First-principles data

| crystal | space group | system | theory | remark | directionally averaged hole effective mass (harmonic mean) [m0] |
|---|---|---|---|---|---|
| ScCaRaPO6 | F-43m, No. 216 | with the lattice vectors of RaCaScSbO6 | HSE | doubtful | 1.526 |